DFT results

HSE12 run on Al₄CuTi₂ in #160, (112̄0)-oriented surface, thickness t = 5.6 Å finished: computed energy band gap = 0.0 eV
SevenNet-l3i5 (machine-learned potential) run on Ag₂InY₃ in #123 finished: frequency of the lowest Γ-point optical mode (negative values denote imaginary frequencies) = 54.51 cm⁻¹
AM05 run on Ag₅Pd₄ in #139 (remark: doubtful) finished: density of states N(E) averaged over approximately EF ± 0.4 eV = 0.612 states/eV per atom
r²SCAN+D3(BJ) run on AlCa₂O₆Ru in #225 (remark: not the ground state) finished: heat of formation = -2.6 eV atom⁻¹